Simulation summary

According to DFT (r2SCAN), TlPr$_3$O$_6$ [Ia$\bar{3}$] has a γ$_{min}$ for Γ-point modes with ω > 50 cm⁻¹ of -0.15, a mode Grüneisen parameter γ$_i$ for the highest zone-centre optical mode of 1.41, a pressure coefficient dν/dP of the highest optical mode at Γ of 6.11 cm⁻¹ per GPa, a maximum zone-center phonon frequency without the nonanalytic correction of 529 cm⁻¹, a pressure derivative of the highest Raman-active phonon frequency of 5.00 cm⁻¹ per GPa and a B (hydrostatic compression) of 122 GPa.